Compound	Case	Functional	Bader charge of the reacting W atom in the activated complex [e]	Bader charge of the reacting O atom in the activated complex [e]	Bader charge of the reacting C atom in the activated complex [e]	Bader charge of the reacting F atom in the activated complex [e]
clean m-WO3(001)	etch step CHF3(g) → CHF2 (on 1 O) + F (on 1 W) (CHF3 breaking its C-F bond), 1.08 nm² cell	r²SCAN+rVV10	3.21	-0.90	1.73	-0.71